Simulation summary

Task: estimate the r2SCAN ΔSCF result for an O atom (neighbours Ga at 1.90 Å (which has 5 O), Ga at 1.90 Å (5 O), Ga at 1.95 Å (6 O)) in Ga2O3 (amorphous) (non-defective cell, melt-quench realization 8) (remark: not checked against measurements; a learned potential made the glass).
Answer: O 1s BE shift vs. mean O BE of the defect-free film -0.55 eV

Task: estimate the r2SCAN ΔSCF result for an O atom (neighbours Ga at 1.86 Å (which has 4 O), Zn at 2.00 Å (4 O), Zn at 2.01 Å (2 O), Zn at 2.31 Å (4 O); 2.87 Å from the defect) at an O vacancy with one H 2.3 Å away (charge -1; as H on metal; the missing O was bonded to 1 Ga and 3 Zn; the metals nearest to the vacant site are Zn at 1.3 Å, Ga at 1.5 Å, Zn at 2.0 Å, Zn at 2.4 Å and Zn at 3.5 Å) in a-GaZnO (Ga:Zn = 1:5) (remark: not checked against measurements; a learned potential made the glass; metals trap two of the electrons, and in HSE06 such forms are almost never as stable as charge +1; without the cell's charged background, about 0.2 eV higher per unit of positive charge).
Answer: O 1s BE shift vs. mean O BE of the defect-free film 0.24 eV

Task: estimate the HSE06 ΔSCF result for an O atom (bonded to 1 H at 0.99 Å, 1 Al at 1.94 Å and 1 In at 2.27 Å; bonded to the added H; 0.6 Å into the amorphous In3GaZn2O8 from the interface) at an In vacancy with added H (charge 0; 1.7 Å into the amorphous In3GaZn2O8 from the interface) in a stack of bilayer of a-Al2O3 on top of a-In3GaZn2O8 (remark: atoms' shifts narrowly missed their lab check; one small model of the interface).
Answer: O 1s core-electron binding energy shift (ΔCEBE), zeroed at the interior average of the amorphous In3GaZn2O8 film without the defect 0.95 eV

Q: What does HSE06 ΔSCF give for an O atom (bonded to 2 Si at 1.63 Å with an angle of 129°; 2.8 Å from the defect's centre; 2.1 Å into the amorphous SiO2 from the interface) at an O dangling bond (backed by one Si) with added OH (charge 0; 3.0 Å into the amorphous SiO2 from the interface) in a stack of SiO2 layer on the (001) surface of silicon (remark: atoms' shifts narrowly missed their lab check; one small model of the interface)?
A: The O 1s core-electron binding energy shift (ΔCEBE), zeroed at the interior average of the amorphous SiO2 film without the defect is -0.48 eV.

Task: estimate the r2SCAN ΔSCF on HSE06 geometries result for an O atom (bonded to 4 In at 2.09 to 2.30 Å; 3.8 Å from the defect's centre; 4.8 Å into the amorphous In2O3 from the interface) at an O vacancy (charge +2; 2.6 Å into the amorphous In2O3 from the interface) in a stack of bilayer of a-HfO2 on top of a-In2O3 (remark: atoms' shifts narrowly missed their lab check; one small model of the interface; includes a wider rearrangement of the stack).
Answer: E_B(O 1s, with defect) − E_B(O 1s, same atom without defect) 0.95 eV

Q: What does r2SCAN ΔSCF on HSE06 geometries give for an O atom (bonded to 1 H at 0.97 Å and 2 Ga at 1.91 to 1.98 Å; bonded to the added H; 3.5 Å into the amorphous InGa3Zn2O8 from the interface) at an O vacancy with added 2 H (charge +2; 5.9 Å into the amorphous InGa3Zn2O8 from the interface) in a stack of bilayer of a-HfO2 on top of a-InGa3Zn2O8 (remark: atoms' shifts narrowly missed their lab check; one small model of the interface; includes a wider rearrangement of the stack; atoms move off their sites; the passivant doesn't stay bonded at the defect)?
A: The E_B(O 1s, with defect) − E_B(O 1s, same atom without defect) is 2.19 eV.

Q: What does PBEsol ΔSCF on r2SCAN+rVV10 geometries give for an O atom (bonded to Ru; one of 2 alike) of intact adsorbed RuO4 on Si(110):H with a single H on every topmost Si atom (adsorbate coverage of 0.80 per nm²) (remark: not checked against measurements; at best metastable, as a reacted form is lower; a bond of the surface opens; less sure, as electrons probably drifted into a level that the hole pulls down)?
A: The ΔBE(O 1s) vs. O bonded to Ru in RuO4(g) is -4.23 eV.

Q: What does r2SCAN ΔSCF give for an O atom (neighbours Ga at 1.89 Å (which has 3 O), Zn at 1.91 Å (4 O), Zn at 2.01 Å (4 O); 3.41 Å from the defect) at an O vacancy holding one H (charge -1; as H on metal; the missing O was bonded to 1 Ga and 3 Zn; nearest metals Ga at 1.7 Å, Zn at 1.9 Å, Zn at 2.1 Å, Zn at 2.3 Å and Ga at 3.5 Å) in a-GaZnO (Ga:Zn = 1:2) (remark: not checked against measurements; a learned potential made the glass; metals trap two of the electrons, and in HSE06 such forms are almost never as stable as charge +1; without the cell's charged background, about 0.2 eV higher per unit of positive charge)?
A: The O 1s BE shift vs. mean O BE of the defect-free film is -0.76 eV.

Q: What does r2SCAN ΔSCF on HSE06 geometries give for an O atom (bonded to 4 La at 2.35 to 2.54 Å; 2.4 Å from the defect's centre; 3.1 Å into the amorphous La2O3 from the interface) at an O vacancy (charge +2; 3.5 Å into the amorphous La2O3 from the interface) in a stack of bilayer of a-La2O3 on top of a-HfO2 (remark: atoms' shifts narrowly missed their lab check; one small model of the interface; includes a wider rearrangement of the stack)?
A: The E_B(O 1s, with defect) − E_B(O 1s, same atom without defect) is 0.10 eV.

Q: What does r2SCAN ΔSCF on HSE06 geometries give for an O atom (bonded to 1 Al at 1.91 Å, 1 Zn at 2.05 Å and 2 In at 2.17 to 2.28 Å; 2.5 Å from the defect's centre; 0.5 Å into the amorphous InGaZn4O7 from the interface) at interstitial O (charge -2; 0.6 Å into the amorphous Al2O3 from the interface) in a stack of bilayer of a-Al2O3 on top of a-InGaZn4O7 (remark: atoms' shifts narrowly missed their lab check; one small model of the interface; includes a wider rearrangement of the stack)?
A: The E_B(O 1s, with defect) − E_B(O 1s, same atom without defect) is -0.61 eV.

Q: What does PBEsol ΔSCF on r2SCAN+rVV10 geometries give for an O atom (bonded to C; O-C 1.14 Å; one of 3 alike) of intact adsorbed Mo(CO)6 on adsorbate-free Pd (111) facet (adsorbate coverage of 0.95 per nm²) (remark: not checked against measurements; at best metastable, as a reacted form is lower; a charge-transfer final state, so the main line may lie higher)?
A: The O 1s XPS chemical shift (work function of the adsorbate-free surface added) from O bound to C in gas-phase molybdenum hexacarbonyl is -2.01 eV.

Task: estimate the HSE06 ΔSCF on r2SCAN geometries result for an O atom (neighbours Zn at 2.00 Å (which has 4 O), In at 2.14 Å (5 O), In at 2.19 Å (5 O), In at 2.23 Å (7 O)) in amorphous In-Zn oxide (In:Zn = 5:1) (defect-free, quenched sample 3) (remark: not checked against measurements; a learned potential made the glass).
Answer: O 1s BE shift vs. mean O BE of the defect-free film -0.11 eV

Q: What does r2SCAN ΔSCF on r2SCAN+rVV10 geometries give for an O atom (bonded to H and C; donating an H bond to O) of intact adsorbed acetic acid on hydroxylated h-La2O3(0001) with 10.0 OH nm⁻² (adsorbate coverage of 0.83 per nm²) (remark: not checked against measurements; one of several forms of this termination; the surface is metastable, as it has a lower form; at best metastable, as a reacted form is lower; a bond of the surface opens; a little less sure, as it converged slowly)?
A: The O 1s binding energy shift relative to O bonded to H and C in gas-phase AcOH is -4.50 eV and the core-hole screening contribution to the O 1s binding-energy shift relative to O bonded to H and C in gaseous AcOH is -1.69 eV.

Q: What does r2SCAN ΔSCF give for the complex formed by a zirconium vacancy defect and a substitutional fluorine impurity at the oxygen site in zircon-type ZrSiO4 (charge -1, atom: O with 1 O at 1.49 Å and 1 Si at 1.70 Å, 1.9 Å from the defect) (remark: such values missed their lab check; less sure, as charge may have moved towards the hole)?
A: The ΔE_B(O 1s) relative to the perfect crystal is 1.71 eV and the final-state contribution to the O 1s core-level shift relative to the perfect crystal is -0.12 eV.

Task: estimate the HSE06 ΔSCF on r2SCAN+rVV10 geometries result for an O atom (bonded to C) of intact adsorbed CO on aminated (001)-oriented monoclinic HfO2 with surface densities of 3.8 nm⁻² for bridging NH2 and 3.8 nm⁻² for bridging OH (adsorbate coverage of 0.95 per nm²) (remark: not checked against measurements; the surface is metastable, as it has a lower form; less sure, as electrons probably drifted into a level that the hole pulls down).
Answer: ΔBE(O 1s) vs. O bonded to C in CO(g) -2.52 eV

Task: estimate the PBEsol ΔSCF on HSE06 geometries result for an O atom (bonded to 2 Si at 1.62 to 1.64 Å with an angle of 131°; 4.7 Å from the defect's centre; 0.9 Å into the amorphous SiO2 from the Si0.75Ge0.25/SiO2 interface at the channel's upper face) at a Si vacancy with added 4 H (charge 0; 3.0 Å into the Si0.75Ge0.25 from the Si0.75Ge0.25/SiO2 interface at the channel's upper face) in a stack of HfO2/SiO2 gate stack on Si0.75Ge0.25(001) biaxially strained to Si (remark: atoms' shifts narrowly missed their lab check; one small model of the interface; the alloy is an ordered stand-in).
Answer: E_B(O 1s, with defect) − E_B(O 1s, same atom without defect) 0.03 eV, contribution of initial-state effects to the oxygen 1s XPS shift compared with the same atom without the defect 0.01 eV and final-state term of ΔE_B(O 1s) relative to the same atom in the defect-free model 0.02 eV

Task: estimate the r2SCAN ΔSCF result for an O atom (neighbours Ga at 1.95 Å (which has 4 O), Ga at 1.95 Å (4 O), In at 2.25 Å (5 O), Zn at 2.32 Å (4 O); 1.58 Å from the defect) at an O vacancy (charge +2; the missing O was bonded to 1 In, 1 Ga and 1 Zn; nearest metals Ga at 1.9 Å, Zn at 2.1 Å, In at 3.0 Å, In at 3.1 Å and In at 3.4 Å) in amorphous In-Ga-Zn oxide (In:Ga:Zn = 1:2:1) (remark: not checked against measurements; a learned potential made the glass; the structure isn't a minimum in HSE06; includes a lasting rearrangement of the glass; without the cell's charged background, about 0.2 eV higher per unit of positive charge).
Answer: O 1s BE shift vs. mean O BE of the defect-free film 1.02 eV

Q: What does PBEsol ΔSCF on r2SCAN geometries give for an O atom (bonded to 2 Al at 1.66 to 1.70 Å with an angle of 145°; 4.0 Å into the amorphous Al2O3 from the electrode's outer plane) in a stack of amorphous Al2O3 between Pt(111) electrodes (remark: atoms' shifts narrowly missed their lab check; one small model of the interface; the shift's zero is unsure by a few tenths of an eV)?
A: The O 1s core-level shift with respect to the mean binding energy in a-Al2O3 3–5.5 Å from the metal is -0.91 eV, the initial-state component of the O 1s BE shift (vs. mean BE 3–5.5 Å from the metal in a-Al2O3) is -0.91 eV and the screening contribution to the O 1s binding energy shift relative to the average at 3–5.5 Å from the metal in amorphous Al2O3 is 0.00 eV.

Q: What does r2SCAN ΔSCF give for Hf on Zr's site next to Ti on Zr's site in monoclinic ZrO2 (P21/c) (charge 0, atom: O with 2 Zr at 2.13 Å, 1 Hf at 2.20 Å and 1 Ti at 2.34 Å, 2.2 Å from the defect) (remark: such values missed their lab check)?
A: The oxygen 1s core-electron binding energy minus its value at the same site in the defect-free lattice is -0.22 eV, the O 1s XPS chemical shift vs. the mean of all oxygen sites in the defect-free crystal is 0.01 eV, the initial-state contribution to the O 1s core-level shift relative to the same site in the perfect crystal is -0.15 eV and the screening contribution to the O 1s binding-energy shift with respect to the corresponding site in the pristine crystal is -0.07 eV.

Q: What does RPBE ΔSCF on r2SCAN+rVV10 geometries give for an O atom (bonded to C and Ti) of intact adsorbed Ti(OMe)4 on adsorbate-free CoSi2(111) cut to expose an intact Si-Co-Si sandwich layer (adsorbate coverage of 0.91 per nm²) (remark: not checked against measurements; the hole is probably overscreened in this small cell)?
A: The core-level O 1s binding-energy shift (relative to O bonded to C and Ti in gaseous Ti(OMe)4, after adding the adsorbate-free surface's work function) is -0.19 eV.

Q: What does PBEsol ΔSCF on r2SCAN+rVV10 geometries give for an O atom (in a molecule with no bond to the surface; bonded to H and C; donating an H bond to N) of intact adsorbed iPrOH on amorphous Si3N4 surface with 4.3 NH2 and 4.3 NH groups per nm² (adsorbate coverage of 0.86 per nm²) (remark: not checked against measurements; one small patch, and a learned potential made the glass; the surface is metastable, as it has a lower form)?
A: The ΔBE of O 1s with respect to O bonded to H and C in isolated gas-phase iPrOH is -2.35 eV.

Task: estimate the HSE06 ΔSCF on r2SCAN geometries result for an O atom (of a hydroxyl; neighbours Ga at 1.91 Å (which has 4 O), Zn at 1.93 Å (3 O); H at 0.994 Å; 0.99 Å from the defect) at two interstitial H from a split H2 (charge 0; as one H on metal and a hydroxyl; the metals nearest to either H are Zn at 1.6 Å, Ga at 2.5 Å, Zn at 2.5 Å, Ga at 3.2 Å and In at 3.7 Å) in amorphous InGaZnO4 with a low mass density of 4.75 g cm⁻³ (remark: a learned potential made the glass).
Answer: O 1s BE shift vs. mean O BE of the defect-free film 1.86 eV

Task: estimate the HSE06 ΔSCF on r2SCAN geometries result for an O atom (neighbours Zn at 2.01 Å (which has 4 O), In at 2.09 Å (5 O), Zn at 2.15 Å (5 O), In at 2.15 Å (5 O); 2.88 Å from the defect) at interstitial H (charge -1; as H on metal; nearest metals In at 1.8 Å, In at 1.9 Å, Zn at 2.8 Å, Ga at 2.9 Å and Zn at 3.2 Å) in amorphous mixed oxide of indium, gallium and zinc in the atomic proportions 5:1:3 (remark: not checked against measurements; a learned potential made the glass; usually not the lowest form at this charge; without the cell's charged background, about 0.2 eV higher per unit of positive charge).
Answer: O 1s BE shift vs. mean O BE of the defect-free film -0.39 eV

Task: estimate the HSE06 ΔSCF result for an O atom (bonded to 2 Si at 1.56 to 1.65 Å with an angle of 172°; 4.4 Å from the defect's centre; 4.6 Å into the amorphous SiO2 from the interface) at an O vacancy (charge -2; 2.0 Å into the amorphous SiO2 from the interface) in a stack of SiO2 on a 4H-SiC(11-20) substrate (remark: atoms' shifts narrowly missed their lab check; one small model of the interface; its carriers may lie in a trap of the stack's own; the defect has rebonded away from its first site; not converged with the cell's size).
Answer: E_B(O 1s, with defect) − E_B(O 1s, same atom without defect) -1.98 eV